Computed values

Formula & Symmetry & Case & Theory & Remark & Result \\
\hline
α-PbO2-type TiO2 with 4 Ta for Ti and 1 Ti vacancy in 12 formula units & - & stress-free, lowest-energy arrangement identified & r²SCAN+rVV10 & this method missed its lab check; the rutile cell can't hold a distortion that may lower it; these methods wrongly put other TiO2 phases below rutile; the α-PbO2-type cell's phonons weren't tested & total-energy difference (this phase minus rutile) -27.6 meV per formula unit \\
Au & Fm-3m, #225 & S at an interstitial site & RPBE + defect scattering theory & - & Δρ0/c in the dilute limit 9.63 μΩ cm per at.% \\
amorphous-phase InGaZnO4 & - & H atom (neighbours Zn at 1.71 Å (which has 3 O), In at 1.91 Å (4 O); nearest O at 2.50 and 2.57 Å) at an O vacancy holding one H (charge 0; as H on metal; the missing O was bonded to 3 In and 1 Zn; nearest metals In at 2.1 Å, Zn at 2.3 Å, In at 2.5 Å, In at 2.8 Å and Ga at 3.0 Å) & HSE06 on r²SCAN geometries & not checked against measurements; a learned potential made the glass; this form is never the stable one in HSE06 & ¹H a_iso 3.8 MHz; principal ¹H hyperfine coupling constant of least magnitude 3.0 MHz; ¹H HFCC (intermediate-magnitude principal component) 3.2 MHz; ¹H HFCC (largest-magnitude principal component) 5.1 MHz \\
H_i near the a-HfO2/a-In2O3 interface & - & host a-HfO2, depth from interface 2: 0.5 Å, bonded neighbors: 1 O at q = +1, 2 In at q = -1 & HSE & one site in one model & integrated spin density in charge state 0 1 Bohr magnetons; length of the shortest bond formed by the H atom, with Hf, charge state 0 2.156 Å; IAO charge of the H atom, charge state 0 0.00 e; highest Hirshfeld atomic spin density, on H, q = 0 0.35 Bohr magnetons \\
monoclinic ZrO2(010) between TiN(001) electrodes with 5.5 more O per nm² & - & Zr atom (bonded to 8 O at 2.00 to 2.63 Å; bonded to the added O; 3.4 Å into the monoclinic ZrO2(010) from the electrode's outer plane) at interstitial O (1.8 Å into the monoclinic ZrO2(010) from the electrode's outer plane) in a stack & LAK ΔSCF on r²SCAN geometries & atoms' shifts narrowly missed their lab check; one small model of the interface; includes a wider rearrangement of the stack; without the defect, a final state screened by an electron from the metal, up to 1 eV under the poorly screened one; a final state screened by an electron from the metal, up to 1 eV under the poorly screened one & defect-induced shift in the Zr 3d binding energy of the same atom 0.17 eV \\
substitutional iridium on an nickel site in a-Ni50Zr50 & - & mean of the per-site values & r²SCAN & not checked against measurements; a learned potential made the glass; only 2 sites gave a value; sites were chosen for an easy hop of the host's atom & binding energy with an adjacent nickel vacancy, positive when binding is favorable 0.10 eV; activation barrier for a jump into an adjacent vacant Ni site 0.38 eV \\
HfO2 in space group Pca2₁ (No. 29) & - & (011)-oriented film, ε = +2% (biaxial), monodomain, x1 along the long cell axis, x3 along P referenced to fluorite & r²SCAN+rVV10 & - & frozen-ion piezoelectric stress coefficient e33 0.61 C/m²; internal-strain term of e33 -2.28 C/m²; clamped-ion elastic constant C33 434 GPa \\
I* + NH3* → HI* + NH2* on Si-terminated NbSi2(10-12) & - & - & harmonic transition-state theory on RPBE//rev-vdW-DF2 & - & log10 of the forward reaction rate per site in s⁻¹ at unit coverages and 200 °C -0.8; log10 of the forward reaction rate per site in s⁻¹ at unit coverages and 300 °C 1.5; log10 of the forward reaction rate per site in s⁻¹ at unit coverages and 400 °C 3.2; log10 of the site-normalized backward rate constant in s⁻¹ at unit coverages, 300 °C 8.9 \\
alpha-cristobalite SiO2 (101) surface carrying 4.9 × 10¹⁴ single silanols/cm² & - & band of the O-H stretch of OH bonded to Hf (the 2nd highest in wavenumber of 3 such; one mode per cell) at the reacting site before the step Hf-O-H* + SiH3(NiPr2) → Hf-O-SiH3* + HNiPr2 (earlier: HfCl4 binds at O-H and loses Cl as HCl, then H2O replaces the grafted group's Cl with OH, releasing HCl (three times)), 1.6 nm² surface cell & r²SCAN+rVV10 & not checked against measurements & IIR per cell (E ⊥ surface) 0.5 km/mol \\
Si & - & Co on a lattice site, charge 0, spin 1/2, about C3v symmetry, nucleus: Co with 4 Si at 2.31 to 2.33 Å, part of the defect and with the most spin & HSE & not fully relaxed; may be spin-contaminated & local spin population from Voronoi analysis 1.808 electrons; s-orbital spin population in the atom's PAW sphere 0.014 electrons; PAW-sphere p spin population of the atom -0.012 electrons; d contribution to the site's PAW-sphere spin magnetisation 1.726 electrons \\
beta-Si3N4 & - & P-on-Si substitution, charge -1, atom: N with 2 Si at 1.74 Å and 1 P at 1.77 Å, 1.7 Å from the defect & PBEsol ΔSCF on r²SCAN geometries & such values missed their lab check & N 1s XPS chemical shift vs. the equivalent site in the defect-free crystal -0.52 eV; ΔEB(N 1s) relative to the perfect-crystal N site average -0.43 eV \\
CH2C* dissociation into CH2* and C* on the Ni/Si-terminated NiSi(111) surface & - & - & harmonic transition-state theory on r²SCAN+rVV10//rev-vdW-DF2 & the same calculation in rev-vdW-DF2 missed its lab check on barriers; the surface itself rearranges; the saddle has no imaginary mode on a rigid slab & log10 of the site-normalized backward rate constant in s⁻¹ at unit coverages, 300 °C -4.6 \\
intermetallic CuAl (310) surface & C2/m, #12 & outer planes as cut: Cu/Al/Cu/Cu at depths of 0.0/0.3/0.6/0.8 Å, axes: 12.1 × 4.1 × 6.9 Å & optB88-vdW//rev-vdW-DF2 & not checked against measurements & electron work function 4.66 eV \\
initially clean W(110) after adsorption of 4.7 F atoms per nm² & - & 0.85 nm² supercell & r²SCAN+rVV10 & from a provisional projection & arithmetic mean of the F-W ICOHP over added F atoms bonded to 3 W -2.02 eV; mean ICOBI per F–W bond, added F with 3 W neighbours 0.21 \\
the reaction Ru(CH2CHCHCH2)(PhEt)* + O* → Ru(PhEt)* + CH2CHCHCH2O* on Ru(0001) & - & PhEt: ethylbenzene & optB88-vdW//rev-vdW-DF2 & this method puts whole depositions too far uphill & reaction energy for separately adsorbed reactants and products 0.03 eV \\
wet-etch reaction in which aqueous F⁻ breaks the Si-Si bond of silicon modeled as a SiH2(SiH3)-SiH3 cluster & - & extra explicit waters: 3, etchant: 1 M, mechanism: associative & DLPNO-CCSD(T)/CBS//B3LYP-D4 plus ωB97M-V/SMD solvation & this method missed its lab check; the change with temperature is unreliable; rough, as its top isn't a saddle & base-10 logarithm of the per-bond Eyring rate in s⁻¹ at 80 °C and an etchant concentration of 1 mol L⁻¹ -4.9 \\